{"formula": "AuIn2", "sg": "Fm-3m, cubic", "case": "Sb_{In}, sublattice concentration 1/16", "xc": "GGA-PBEsol", "near-Fermi-level density of states (DOS, window half-width ≈ 0.4 eV) [states/eV per atom]": 0.337}
{"formula": "Mg2Rh", "sg": "Cmcm, orthorhombic", "xc": "r²SCAN", "near-Fermi-level density of states (DOS, window half-width ≈ 0.4 eV) [states/eV per atom]": 0.281}
{"formula": "Y2Ni4CuAs3", "sg": "P-4m2, tetragonal", "xc": "optB88-vdW", "near-Fermi-level density of states (DOS, window half-width ≈ 0.4 eV) [states/eV per atom]": 0.566}
{"formula": "TiPd2Zn3", "sg": "P4mm, tetragonal", "case": "neutral V_{Ti}, 24-atom supercell", "xc": "r²SCAN", "near-Fermi-level density of states (DOS, window half-width ≈ 0.4 eV) [states/eV per atom]": 0.488, "spin polarisation of the electronic states near the Fermi level [%]": 9.28, "total spin moment ms of the cell [μ_B]": 1.52, "largest on-site spin moment [μ_B]": 0.641}